Calculated properties

ωB97M-V//ωB97X-D3(BJ) run on gaseous CoHI(CO)2(NO) (remark: spin-contaminated) finished: spin-splitting energy E(S = 1) − E(S = 0) = 32.8 kJ/mol